4H-silicon carbide [No. 186], defect pair of a gallium atom occupying a silicon lattice site and a silicon-on-carbon antisite defect, minimum-energy configuration at every charge state / HSE06 (remark: the pair may not be bound; not checked against measurements) / ΔE^f (q = -1, E_F = E_v, hydrostatic, ΔV/V_0 = -1.5%): 426 meV / ΔE^f (q = -1, E_F = E_v, hydrostatic, ΔV/V_0 = +1.5%): -417 meV / formation enthalpy change of the defect in charge state -1 with -2% equibiaxial strain in the (001) plane, Fermi energy at the valence-band edge: 927 meV / formation enthalpy change of the defect in charge state -1 with +2% equibiaxial strain in the (001) plane, Fermi energy at the valence-band edge: -1065 meV / ΔE_form (-1% strain, uniaxial stress ∥ [100], q = -1, E_F at VBM, most stable orientation): 121 meV / ΔE_form (+1% strain, uniaxial stress ∥ [100], q = -1, E_F at VBM, most stable orientation): -247 meV
monoclinic zirconium dioxide, defect pair of a carbon atom occupying an oxygen lattice site and a silicon atom occupying a zirconium lattice site, minimum-energy configuration at every charge state / HSE06 (remark: not checked against measurements) / ΔE^f (q = +2, E_F = E_v, hydrostatic, ΔV/V_0 = -1.5%): -43 meV / ΔE^f (q = +2, E_F = E_v, hydrostatic, ΔV/V_0 = +1.5%): 16 meV / formation enthalpy change of the defect in charge state +2 with -2% equibiaxial strain in the (001) plane, Fermi energy at the valence-band edge: -75 meV / formation enthalpy change of the defect in charge state +2 with +2% equibiaxial strain in the (001) plane, Fermi energy at the valence-band edge: -142 meV / change in defect formation energy at -1% strain under uniaxial stress along [100], charge state +2, Fermi level at the VBM: 51 meV / change in defect formation energy at +1% strain under uniaxial stress along [100], charge state +2, Fermi level at the VBM: -54 meV
diamond cubic silicon, defect pair of substitutional gallium and substitutional antimony, minimum-energy configuration at every charge state / HSE06 / ΔE^f (q = 0, hydrostatic, ΔV/V_0 = -1.5%): 134 meV / ΔE^f (q = 0, hydrostatic, ΔV/V_0 = +1.5%): -131 meV / strain-induced change in formation energy of the defect in charge state 0, most favourable orientation, (001) biaxial strain of -2%: 222 meV / strain-induced change in formation energy of the defect in charge state 0, most favourable orientation, (001) biaxial strain of +2%: -223 meV / E_form(ε = -1%) − E_form(ε = 0), uniaxial σ ∥ [110], q = 0, lowest-energy orientation: 50 meV / E_form(ε = +1%) − E_form(ε = 0), uniaxial σ ∥ [110], q = 0, lowest-energy orientation: -54 meV
ZB gallium(III) arsenide, defect pair of a copper atom occupying a gallium lattice site and a silicon atom occupying a gallium lattice site, minimum-energy configuration at every charge state / HSE06 / ΔE^f (q = 0, hydrostatic, ΔV/V_0 = -1.5%): -60 meV / ΔE^f (q = 0, hydrostatic, ΔV/V_0 = +1.5%): 56 meV / strain-induced change in formation energy of the defect in charge state 0, most favourable orientation, (001) biaxial strain of -2%: -164 meV / strain-induced change in formation energy of the defect in charge state 0, most favourable orientation, (001) biaxial strain of +2%: 15 meV / E_form(ε = -1%) − E_form(ε = 0), uniaxial σ ∥ [110], q = 0, lowest-energy orientation: -73 meV / E_form(ε = +1%) − E_form(ε = 0), uniaxial σ ∥ [110], q = 0, lowest-energy orientation: 1 meV
zircon (ZrSiO₄), defect pair of a phosphorus atom occupying a silicon lattice site and a missing oxygen atom, minimum-energy configuration at every charge state / HSE06 (remark: not checked against measurements) / ΔE^f (q = +1, E_F = E_v, hydrostatic, ΔV/V_0 = -1.5%): -86 meV / ΔE^f (q = +1, E_F = E_v, hydrostatic, ΔV/V_0 = +1.5%): 73 meV / formation enthalpy change of the defect in charge state +1 with -2% equibiaxial strain in the (001) plane, Fermi energy at the valence-band edge: -105 meV / formation enthalpy change of the defect in charge state +1 with +2% equibiaxial strain in the (001) plane, Fermi energy at the valence-band edge: 12 meV / ΔE_form (-1% strain, uniaxial stress ∥ [100], q = +1, E_F at VBM, most stable orientation): -26 meV / ΔE_form (+1% strain, uniaxial stress ∥ [100], q = +1, E_F at VBM, most stable orientation): -7 meV
HfSiO4 [I41/amd], B on Si's site next to La on Hf's site, in its lowest form at each charge / HSE06 (remark: the supercell may bias an open shell's anisotropy; not checked against measurements) / ΔE^f (q = -1, E_F = E_v, hydrostatic, ΔV/V_0 = -1.5%): 230 meV / ΔE^f (q = -1, E_F = E_v, hydrostatic, ΔV/V_0 = +1.5%): -237 meV / formation enthalpy change of the defect in charge state -1 with -2% equibiaxial strain in the (001) plane, Fermi energy at the valence-band edge: 372 meV / formation enthalpy change of the defect in charge state -1 with +2% equibiaxial strain in the (001) plane, Fermi energy at the valence-band edge: -392 meV / ΔE_form (-1% strain, uniaxial stress ∥ [100], q = -1, E_F at VBM, most stable orientation): 84 meV / ΔE_form (+1% strain, uniaxial stress ∥ [100], q = -1, E_F at VBM, most stable orientation): -96 meV
low quartz (silicon dioxide), defect pair of a carbon atom occupying a silicon lattice site and a sulfur atom occupying an oxygen lattice site, minimum-energy configuration at every charge state / HSE06 (remark: not checked against measurements) / ΔE^f (q = 0, hydrostatic, ΔV/V_0 = -1.5%): -37 meV / ΔE^f (q = 0, hydrostatic, ΔV/V_0 = +1.5%): 43 meV / E_form(ε_biax = -2%) − E_form(ε_biax = 0), (001) plane, q = 0: -66 meV / E_form(ε_biax = +2%) − E_form(ε_biax = 0), (001) plane, q = 0: 101 meV / E_form(ε = -1%) − E_form(ε = 0), uniaxial σ ∥ [100], q = 0, lowest-energy orientation: -65 meV / E_form(ε = +1%) − E_form(ε = 0), uniaxial σ ∥ [100], q = 0, lowest-energy orientation: -4 meV
beta-silicon nitride, defect pair of a boron atom occupying a silicon lattice site and a magnesium atom occupying a silicon lattice site, minimum-energy configuration at every charge state / HSE06 (remark: the supercell may bias an open shell's anisotropy; not checked against measurements) / ΔE^f (q = -2, E_F = E_v, hydrostatic, ΔV/V_0 = -1.5%): 70 meV / ΔE^f (q = -2, E_F = E_v, hydrostatic, ΔV/V_0 = +1.5%): -80 meV / formation enthalpy change of the defect in charge state -2 with -2% equibiaxial strain in the (001) plane, Fermi energy at the valence-band edge: 78 meV / formation enthalpy change of the defect in charge state -2 with +2% equibiaxial strain in the (001) plane, Fermi energy at the valence-band edge: -220 meV / ΔE_form (-1% strain, uniaxial stress ∥ [100], q = -2, E_F at VBM, most stable orientation): -35 meV / ΔE_form (+1% strain, uniaxial stress ∥ [100], q = -2, E_F at VBM, most stable orientation): -78 meV
α-aluminum oxide, defect pair of a carbon atom occupying an oxygen lattice site and a fluorine atom occupying an oxygen lattice site, minimum-energy configuration at every charge state / HSE06 (remark: the pair may not be bound; the supercell may bias an open shell's anisotropy; not checked against measurements) / ΔE^f (q = +2, E_F = E_v, hydrostatic, ΔV/V_0 = -1.5%): 195 meV / ΔE^f (q = +2, E_F = E_v, hydrostatic, ΔV/V_0 = +1.5%): -196 meV / formation enthalpy change of the defect in charge state +2 with -2% equibiaxial strain in the (001) plane, Fermi energy at the valence-band edge: 579 meV / formation enthalpy change of the defect in charge state +2 with +2% equibiaxial strain in the (001) plane, Fermi energy at the valence-band edge: -182 meV / ΔE_form (-1% strain, uniaxial stress ∥ [100], q = +2, E_F at VBM, most stable orientation): 83 meV / ΔE_form (+1% strain, uniaxial stress ∥ [100], q = +2, E_F at VBM, most stable orientation): -38 meV
C [Fd-3m], Cr on C's site, in its lowest form at each charge / HSE06 / ΔE^f (q = -1, E_F = E_v, hydrostatic, ΔV/V_0 = -1.5%): 449 meV / ΔE^f (q = -1, E_F = E_v, hydrostatic, ΔV/V_0 = +1.5%): -440 meV / formation energy relative to the unstrained crystal at -2% biaxial strain in the (001) plane, most stable orientation, defect charge -1, Fermi energy at the valence band edge: 782 meV / formation energy relative to the unstrained crystal at +2% biaxial strain in the (001) plane, most stable orientation, defect charge -1, Fermi energy at the valence band edge: -1371 meV / ΔE_form (-1% strain, uniaxial stress ∥ [110], q = -1, E_F at VBM, most stable orientation): 175 meV / ΔE_form (+1% strain, uniaxial stress ∥ [110], q = -1, E_F at VBM, most stable orientation): -338 meV
zinc-blende GaSb [F-43m], Co on Ga's site, in its lowest form at each charge / HSE06 (remark: not checked against measurements) / ΔE^f (q = -1, E_F = E_v, hydrostatic, ΔV/V_0 = -1.5%): -21 meV / ΔE^f (q = -1, E_F = E_v, hydrostatic, ΔV/V_0 = +1.5%): 18 meV / formation enthalpy change of the defect in charge state -1 with -2% equibiaxial strain in the (001) plane, Fermi energy at the valence-band edge: -123 meV / formation enthalpy change of the defect in charge state -1 with +2% equibiaxial strain in the (001) plane, Fermi energy at the valence-band edge: -120 meV / change in defect formation energy at -1% strain under uniaxial stress along [110], charge state -1, Fermi level at the VBM: -69 meV / change in defect formation energy at +1% strain under uniaxial stress along [110], charge state -1, Fermi level at the VBM: -28 meV
HfZrO₄ (HZO) [No. 7], defect pair of an aluminum atom occupying a hafnium lattice site and a tantalum atom occupying a hafnium lattice site, ordered alloy, ground-state structure in each charge state / HSE06 (remark: the supercell may bias an open shell's anisotropy; not checked against measurements) / ΔE^f (q = +1, E_F = E_v, hydrostatic, ΔV/V_0 = -1.5%): -128 meV / ΔE^f (q = +1, E_F = E_v, hydrostatic, ΔV/V_0 = +1.5%): 98 meV / formation enthalpy change of the defect in charge state +1 with -2% equibiaxial strain in the (001) plane, Fermi energy at the valence-band edge: -305 meV / formation enthalpy change of the defect in charge state +1 with +2% equibiaxial strain in the (001) plane, Fermi energy at the valence-band edge: 89 meV / change in defect formation energy at -1% strain under uniaxial stress along [100], charge state +1, Fermi level at the VBM: -5 meV / change in defect formation energy at +1% strain under uniaxial stress along [100], charge state +1, Fermi level at the VBM: -21 meV
zinc-blende indium(III) phosphide, defect pair of a beryllium atom occupying an indium lattice site and a nitrogen atom occupying a phosphorus lattice site, minimum-energy configuration at every charge state / HSE06 (remark: the pair may not be bound) / ΔE^f (q = -1, E_F = E_v, hydrostatic, ΔV/V_0 = -1.5%): -340 meV / ΔE^f (q = -1, E_F = E_v, hydrostatic, ΔV/V_0 = +1.5%): 322 meV / formation energy relative to the unstrained crystal at -2% biaxial strain in the (001) plane, most stable orientation, defect charge -1, Fermi energy at the valence band edge: -502 meV / formation energy relative to the unstrained crystal at +2% biaxial strain in the (001) plane, most stable orientation, defect charge -1, Fermi energy at the valence band edge: 266 meV / ΔE_form (-1% strain, uniaxial stress ∥ [110], q = -1, E_F at VBM, most stable orientation): -167 meV / ΔE_form (+1% strain, uniaxial stress ∥ [110], q = -1, E_F at VBM, most stable orientation): 56 meV
wurtzite GaN [P63mc], As on N's site next to interstitial Ga, in its lowest form at each charge / HSE06 (remark: not checked against measurements) / ΔE^f (q = +1, E_F = E_v, hydrostatic, ΔV/V_0 = -1.5%): 712 meV / ΔE^f (q = +1, E_F = E_v, hydrostatic, ΔV/V_0 = +1.5%): -692 meV / formation enthalpy change of the defect in charge state +1 with -2% equibiaxial strain in the (001) plane, Fermi energy at the valence-band edge: 1594 meV / formation enthalpy change of the defect in charge state +1 with +2% equibiaxial strain in the (001) plane, Fermi energy at the valence-band edge: -1383 meV / ΔE_form (-1% strain, uniaxial stress ∥ [100], q = +1, E_F at VBM, most stable orientation): 207 meV / ΔE_form (+1% strain, uniaxial stress ∥ [100], q = +1, E_F at VBM, most stable orientation): -282 meV